Simulation summary

According to r2SCAN, a neutral H interstitial in La3CuN3 (space group P4/mmm) (28-atom cell, from the pure elements) has an energy of formation of -0.29 eV. At the r2SCAN+SOC level, a neutral P-on-Ge antisite in ordered ZrCuGe0.5Si0.5P (space group P-4m2) (32-atom cell, from the pure elements) (remark: doubtful) shows an energy of formation of -0.52 eV. At the rVV10 level, a neutral vacant vanadium site (next to 3 S and 3 Se) in VWS3Se (space group P3m1) (36-atom cell, from the pure elements) (remark: doubtful: the cells may differ in a second way, such as a distortion that only some of them made, so their differences needn't come from the stated change) shows an energy of formation of 3.53 eV. At the r2SCAN level, a neutral Br vacancy in Cs2NaAsBr6 (space group Fm-3m) (30-atom cell, from the pure elements) shows an energy of formation of 2.27 eV.